Simulation summary

compound  case  functional  remark  result
gaseous TaCpCl4⁻  doublet, anion of: tetrachloro(cyclopentadienyl)tantalum  ωB97X-D3(BJ)  -  Hirshfeld charge on the Ta atom 0.43 e; Hirshfeld charge on the cyclopentadienyl ligand -0.15 e; Hirshfeld charge on each Cl atom -0.32 e; Hirshfeld spin population on the Ta atom 0.69; Hirshfeld spin population on the cyclopentadienyl ligand 0.14; Hirshfeld spin population on each Cl atom 0.05
gaseous TaCl4I  name: tetrachloroiodotantalum  ωB97X-D3(BJ)  -  Hirshfeld charge on the Ta atom 0.54 e; least positive Hirshfeld charge on one Cl atom -0.15 e; most positive Hirshfeld charge on one Cl atom -0.10 e; Hirshfeld charge on the I atom -0.04 e
gaseous Ta(NtBu)(OH)3⁻  doublet, anion of: (tert-butylimido)trihydroxotantalum  ωB97X-D3(BJ)  the ion is at best metastable  Hirshfeld charge on the Ta atom 0.48 e; Hirshfeld charge on the tert-butylimido ligand -0.56 e; least positive Hirshfeld charge on one hydroxo ligand -0.33 e; most positive Hirshfeld charge on one hydroxo ligand -0.27 e; Hirshfeld spin population on the Ta atom 0.81; Hirshfeld spin population on the tert-butylimido ligand 0.03
gaseous Ta(OEt)2⁻  triplet, anion of: diethoxotantalum  ωB97X-D3(BJ)  a ground state's spin is unsure  Hirshfeld charge on the Ta atom -0.30 e; Hirshfeld charge on each ethoxo ligand -0.35 e; Hirshfeld spin population on the Ta atom 2.00; Hirshfeld spin population on each ethoxo ligand 0
gaseous TaO2Cl  name: chlorodioxotantalum  ωB97X-D3(BJ)  -  Hirshfeld charge on the Ta atom 0.98 e; Hirshfeld charge on each O atom -0.40 e; Hirshfeld charge on the Cl atom -0.17 e
gaseous Ta(O)Me  name: methyloxotantalum  ωB97X-D3(BJ)  -  Hirshfeld charge on the Ta atom 0.50 e; Hirshfeld charge on the O atom -0.38 e; Hirshfeld charge on the methyl ligand -0.12 e
gaseous Ta(vinyl)F4  name: tetrafluoro(vinyl)tantalum  ωB97X-D3(BJ)  -  Hirshfeld charge on the Ta atom 0.94 e; Hirshfeld charge on the vinyl ligand -0.08 e; least positive Hirshfeld charge on one F atom -0.22 e; most positive Hirshfeld charge on one F atom -0.21 e
gaseous TaOCl⁻  doublet, anion of: chlorooxotantalum  ωB97X-D3(BJ)  -  Hirshfeld charge on the Ta atom -0.13 e; Hirshfeld charge on the O atom -0.50 e; Hirshfeld charge on the Cl atom -0.37 e; Hirshfeld spin population on the Ta atom 0.99; Hirshfeld spin population on the O atom -0.02; Hirshfeld spin population on the Cl atom 0.03